{"formula": "LiCu3ZrS4", "sg": "#215", "xc": "r²SCAN", "ΔHf [eV per atom]": -0.94}
{"formula": "CaLa5In6", "sg": "#65", "xc": "r²SCAN", "hyperbolic spectral bandwidth Δ(ħω) [eV]": 0.00, "avg. Im ε_inter for λ from 800 to 2500 nm": 34}
{"formula": "Ti2Mn3Fe", "sg": "#166", "xc": "r²SCAN", "EFG Vzz (Ti) [×10²¹ V/m²]": -0.80, "Ti quadrupolar asymmetry parameter ηQ": 0.00, "magnitude of the Ti quadrupole coupling constant [MHz]": 4.79, "highest-frequency Ti NQR line [MHz]": 1.03, "EFG Vzz (Mn) [×10²¹ V/m²]": -3.22, "Mn quadrupolar asymmetry parameter ηQ": 0.12}
{"formula": "Zr2SnGeTe2", "sg": "#115", "case": "Mössbauer signal from 119Sn nuclei", "xc": "r²SCAN", "Sn Mössbauer isomer shift with respect to CaSnO3 or SnO2 [mm/s]": 1.87, "quadrupole splitting ΔEQ of Sn [mm/s]": 1.98, "EFG Vzz (Sn) [×10²¹ V/m²]": -23.9, "Sn quadrupolar asymmetry parameter ηQ": 0.00}